crystal & symmetry & case & method & ρ₀λ product along a (constant mean free path approximation) [×10⁻¹⁶ Ω m²] & ρλ along the b axis at constant λ [×10⁻¹⁶ Ω m²] & resistivity–mean free path product for transport along c, constant-λ approximation [×10⁻¹⁶ Ω m²] & resistivity-mean free path product ρλ in the constant-λ approximation (from the orientationally averaged conductivity) [×10⁻¹⁶ Ω m²] \\
\hline
Mo2OsB2 & Pnnm & r2SCAN structure, axes c < a < b & r²SCAN with spin–orbit coupling & 21.5 & 15.8 & 9.89 & 14.2 \\